Simulation summary

Calculations on the P–F complex (P_Ge–F_i) in diamond-cubic germanium (at the measured lattice, charge 0, atom: Ge with 1 F at 2.06 Å, 3 Ge at 2.46 Å and 1 P at 2.62 Å, 2.1 Å from the defect) with r2SCAN yield a ground-state q_Bader(Ge) of 0.41 e and a change in Ge Bader charge relative to the perfect crystal of 0.41 e.
With r2SCAN, we obtain for Ge on Si's site next to a vacancy of N in β-Si3N4 (space group P63/m) (charge -1, on the N site with 3 Si at 1.73 to 1.74 Å, atom: Ge with 3 N at 1.86 to 1.92 Å, part of the defect) (remark: the vacancy's electrons may be shared out unevenly) a ground-state q_Bader(Ge) of 1.20 e.
Calculations on Ge substituting for Si in moly disilicide (MoSi2) (space group I4/mmm) with r2SCAN yield a Bader charge on Ge of -0.20 e, a local magnetic moment on Ge of 0.0 Bohr magnetons, a defect relaxation volume of 2.5 Å^3, a minimum Ge-Si distance of 2.61 Å and a minimum Ge-Mo distance of 2.63 Å.
With r2SCAN, we obtain for germanium on the molybdenum sublattice at the γus configuration for (110) slip by 1/2[1-11] in molybdenum (Mo) (space group Im-3m) a Q_Bader(Ge), site nearest the fault plane of -0.60 e, a d_min(Ge–X) at the site nearest the fault plane, X = any neighboring atom of 2.698 Å, a Bader charge on Ge in the bulk-like region far from the fault of -0.57 e, a Ge nearest-neighbour distance far from the fault plane of 2.754 Å and a relaxation volume far from the fault of -1.5 Å^3.
With r2SCAN on r2SCAN+rVV10 geometries, we obtain for a surface Ge atom (bonded to H and 3 Si; 0.4 Å below the adsorbate-free surface's top heavy atom) beside reacted HCl (split into Cl (on Si) and H (on Ge)) on bare Si0.5Ge0.5(100), with buckled dimers (p(2×2)) (coverage 0.82 per nm²) (remark: one random arrangement of the alloy; other products may be lower) a ground-state partial charge on Ge from Bader analysis of 0.08 e and a Bader charge on Ge in the core-hole state, including the charge of the hole of -0.54 e.
Calculations on a Ge atom (in Cl2Ge; bonded to 2 Cl, and to Si of the surface) of reacted GeCl4 (split into Cl2Ge (on Si) and 2 × Cl (on Si)) on bare Si(100), with buckled dimers (p(2×2)) (coverage 0.85 per nm²) with r2SCAN on r2SCAN+rVV10 geometries (remark: other products may be lower) yield a ground-state partial charge on Ge from Bader analysis of 0.66 e.
Calculations on the vacancy–H complex (V_Ge–H_i) in rutile germanium oxide (net charge -3 e) with r2SCAN yield a Bader charge of one Ge atom 3.9 Å from the defect center of 2.57 e.
Calculations on Ge substituting for C at an intrinsic stacking fault (ISF) on (111) in carbon (C) (space group Fd-3m) (net charge 0 e) with r2SCAN (VASP) yield a Q_Bader(Ge), site nearest the fault plane of 1.6 e, a minimum Ge–C separation for the site nearest the fault plane of 1.777 Å, an off-center displacement of Ge at the site closest to the fault plane of 0.01 Å, a Bader charge on Ge in the bulk-like region far from the fault of 1.6 e, a smallest germanium–carbon separation well away from the fault of 1.768 Å and an off-center displacement of Ge far from the fault of 0.00 Å.
With r2SCAN, we obtain for Ge substituting for Cu in copper dialuminide (CuAl2) (space group I4/mcm) a Bader charge on Ge of -1.92 e, a local magnetic moment on Ge of 0.0 Bohr magnetons, a defect relaxation volume of 8.3 Å^3, a minimum Ge-Cu distance of 2.39 Å and a minimum Ge-Al distance of 2.69 Å.
With r2SCAN, we obtain for the Ge–vacancy complex (Ge_Al–V_Al) in alpha-aluminium oxide (charge -2, atom: Ge with 6 O at 1.85 to 1.94 Å, part of the defect) a ground-state q_Bader(Ge) of 2.55 e.
Calculations on germanium on the iridium sublattice at the γus configuration for (111) slip by 1/6[11-2] in iridium (Ir) (space group Fm-3m) with r2SCAN yield a Q_Bader(Ge), site nearest the fault plane of 0.68 e, a d_min(Ge–X) at the site nearest the fault plane, X = any neighboring atom of 2.649 Å, a Bader charge on Ge in the bulk-like region far from the fault of 0.72 e, a Ge nearest-neighbour distance far from the fault plane of 2.715 Å and a relaxation volume far from the fault of 0.2 Å^3.
With r2SCAN, we obtain for germanium on a niobium site at a coherent twin boundary (CTB) on (112) in niobium metal (Nb) (space group Im-3m) (with an in-plane translation away from the ideal structure) a Q_Bader(Ge), site nearest the fault plane of -1.13 e, a d_min(Ge–X) at the site nearest the fault plane, X = any neighboring atom of 2.808 Å, a Bader charge on Ge in the bulk-like region far from the fault of -1.13 e, a Ge nearest-neighbour distance far from the fault plane of 2.853 Å and a relaxation volume far from the fault of -3.8 Å^3.